| Compound | Symmetry | Case | Method | Remark | γ_surf [J m-2] |
|---|---|---|---|---|---|
| Hg-1212 (Hg-1212) | - | (203) slab | r²SCAN | may be polar | 0.88 |
| Th6Cd23 | No. 225 | (111) slab | r²SCAN | - | 0.92 |